{"compound": "K4CdBr6", "space_group": "R-3c", "system": "holes", "method": "r²SCAN + spin-orbit coupling", "remark": "The holes are so heavy that they may hop rather than move in bands, which the calculation assumes", "thermoelectric power (TEP) at 900 K with doping of 1e+18 per cubic centimetre [uV/K]": 829, "thermoelectric power (TEP) at 900 K with doping of 1e+19 per cubic centimetre [uV/K]": 631, "thermoelectric power (TEP) at 900 K with doping of 1e+20 per cubic centimetre [uV/K]": 432, "thermoelectric power (TEP) at 900 K with doping of 1e+21 per cubic centimetre [uV/K]": 234}
{"compound": "trigonal BaSrZn₂O₂Te₂", "space_group": "P3m1", "system": "free holes", "method": "r²SCAN + spin-orbit coupling", "thermoelectric power (TEP) at 900 K with doping of 1e+18 per cubic centimetre [uV/K]": 581, "thermoelectric power (TEP) at 900 K with doping of 1e+19 per cubic centimetre [uV/K]": 384, "thermoelectric power (TEP) at 900 K with doping of 1e+20 per cubic centimetre [uV/K]": 196, "thermoelectric power (TEP) at 900 K with doping of 1e+21 per cubic centimetre [uV/K]": 74}